| compound | symmetry | theory | K0 [GPa] | experimental value |
|---|---|---|---|---|
| Ca₇CuAl₁₇Se₃₂ | #1 | r2SCAN | 36 | - |
| TaNi₂Pd | #11 | r2SCAN | 234 | - |
| HgZrO₃ | #62 | r2SCAN | 169 | - |
| rutile SnO2 | P42/mnm | r2SCAN | 207 | bulk modulus = 205 GPa |
| SrMgTe₂ | #166 | r2SCAN+rVV10 | 43 | - |
| Mg3In4N6 | P-3m1 | r2SCAN | 128 | - |
| Ta4Co5Sb5 | I-4 | r2SCAN | 160 | - |
| Sc5O3N3 | Cmcm | r2SCAN | 192 | - |
| Co₃Al₂O₆ | #12 | r2SCAN+U | 170 | - |
| Co₂Pt₃ | #166 | r2SCAN | 232 | - |
| Sn3GeO8 | P2/m | r2SCAN | 217 | - |
| NiThN₂ | #140 | r2SCAN | 189 | - |
| V₁₁S₁₆ | #2 | r2SCAN | 79 | - |
| Li₂Co₃O₆ | #164 | r2SCAN+U+rVV10 | 117 | - |
| Ba5Bi2Te2 | R3 | r2SCAN+rVV10 | 29 | - |
| ZrRe₂₄Ga₄ | #217 | r2SCAN | 321 | - |
| LaSc(BO3)2 | P-1 | r2SCAN | 132 | - |
| Ti4C3Te | P63/mmc | r2SCAN | 189 | - |
| Zr3Pt2CuIn2Sb | I-4m2 | r2SCAN | 129 | - |
| CsTi₄AsO₂Te₂ | #123 | r2SCAN | 67 | - |
| MgZnGeSeBrCl₃ | #6 | r2SCAN | 13 | - |
| La3GeTe2 | I4/mmm | r2SCAN+rVV10 | 59 | - |
| Ba₂LaYPd₄ | #25 | r2SCAN | 32 | - |
| HgBeSe₂ | #122 | r2SCAN+rVV10 | 66 | - |